{"formula": "trigonal NiHf8C4S8", "sg": "#156", "xc": "PBEsol", "modulus of elasticity in shear [GPa]": 37, "Young modulus [GPa]": 97}
{"formula": "orthorhombic BeGaAsTe", "sg": "#17", "xc": "r2SCAN+rVV10", "theoretical density [g/cc]": 5.19, "signed distance to the hull of all other phases (positive above) [meV/atom]": 24, "atomization energy per atom [eV per atom]": 3.54}
{"formula": "orthorhombic Ca3Ga", "sg": "#62", "xc": "r2SCAN", "remark": "the magnetic order is undecided", "maximum local magnetic moment [μ_B]": 0.09, "magnetisation μ0M [T]": 0.08, "absolute spin polarisation at the Fermi level [%]": 73}
{"formula": "HoPaO4", "sg": "I41/amd", "xc": "r2SCAN", "ε∞ (r2SCAN)": 5.02}
{"formula": "Ca3WO6", "sg": "P21/c", "case": "(111) surface", "xc": "r2SCAN", "surface energy γ [J/m²]": 1.20}
{"formula": "(110)-oriented cubic NiCd4 surface", "sg": "#229", "case": "NM calculation", "xc": "r2SCAN", "surface energy γ [J/m²]": 0.88}
{"formula": "rhombohedral ordered SrTe0.5S0.5", "sg": "#166", "xc": "r2SCANh", "calculated bandgap energy [eV]": 2.58}
{"formula": "monoclinic SrSnSiO5", "sg": "#15", "xc": "HSE06", "V/N [Å3/atom]": 12.9}
{"formula": "monoclinic CuInGaO4", "sg": "#10", "xc": "HSE06", "calculated min. direct gap [eV]": 2.42, "calculated band gap in the presence of spin-orbit coupling [eV]": 2.41, "theoretical density [g/cc]": 6.44, "signed distance to the hull of all other phases (positive above) [meV/atom]": 16}
{"formula": "ilmenite-type lithium tantalate", "sg": "#148", "xc": "r2SCAN", "bulk modulus B0 [GPa]": 93, "measured": "LiTaO3 (trigonal, R3c): bulk modulus 126.36 GPa (298 K, Hill average of measured adiabatic single-crystal elastic constants)"}
{"formula": "(110)-oriented triclinic Ca2PbSnSi2O10 surface", "sg": "#2", "xc": "r2SCAN", "surface energy γ [J/m²]": 0.77}
{"formula": "ZnSn3O7", "sg": "P63", "xc": "HSE06", "calculated bandgap energy [eV]": 2.94}